Simulation summary

formula & system & theory & isotropic ⁴⁷Ti hyperfine coupling a [MHz] & axial ⁴⁷Ti hyperfine coupling b (A∥ = a + 2b) [MHz] & quadrupole coupling eQVzz/h of ⁴⁷Ti [MHz] & net spin on the atom (in its Voronoi cell) [electrons] \\
\hline
anatase titania & Ge-on-Ti substitution (Ge_Ti), charge +1, spin 1/2, about Cs symmetry, nucleus: Ti with 6 O at 1.83 to 2.09 Å, 2.09 Å from the atom with the most spin & PBEsol on HSE06 geometries & 2.18 & -0.12 & 19.7 & -0.019 \\